Simulation summary

LaMg2Au2Sn2 (space group No. 166) was studied in r²SCAN, where its volume equals 22.9 A^3/atom.
Within r²SCAN, TiNiPd2Pt2 (space group No. 26) is found to have a net magnetization of 0.08 μB per atom.
Within r²SCAN, VAl14 (space group No. 136) is found to have a shortest Al–Al bond length of 2.58 angstrom and a nearest-neighbour V–Al distance of 2.62 angstrom.
Rb6CdF8 (space group No. 225) was studied in r2SCAN shifted to the HSE06 gap, where its long-wavelength limit of the optical refractive index n_∞ equals 1.42, its clamped-ion dielectric permittivity ε(∞) equals 2.01, its refractive index at 589 nm equals 1.42, its Abbe's number equals 85, its photon energy at which the direct absorption coefficient reaches 1 μm⁻¹ equals 7.10 eV and its calculated absorption onset relative to the band gap equals 0.63 eV.
Within r2SCAN shifted to the HSE06 gap, YbSiF7 (space group No. 4) is found to have a photon energy at which the direct absorption coefficient reaches 1 μm⁻¹ of 6.27 eV, a calculated absorption onset relative to the band gap of 0.00 eV, a photon energy at which the direct absorption coefficient reaches 10 μm⁻¹ of 13.40 eV, a direct-transition absorption coefficient α(589 nm) of 0.00 per μm and a theoretical maximum power conversion efficiency of a 0.5 μm thick solar cell from direct absorption of 0.0 %.
Within r²SCAN, YBi2TaO8 (space group No. 65) is found to have a hyperbolic spectral bandwidth Δ(ħω) of 0.67 eV and an interband ε_2 averaged over 800–2500 nm of 3.7.
Within r²SCAN, Zn3In5 (space group P-1) is found to have a D(E_F) of 0.34 per eV per atom.
CuGaCOCl4 (space group P-1) was studied in r2SCAN+rVV10, where its electron density-of-states effective mass equals 3.4 m_e, its N_C (300 K) equals 1.6e+20 cm^-3, its CB1–CB2 separation equals 0.02 eV, its effective hole mass equals 19 m_e, its hole DOS mass m_dh equals 15 m_e and its hole effective density of states (Nv) at 300 K equals 1.5e+21 cm^-3.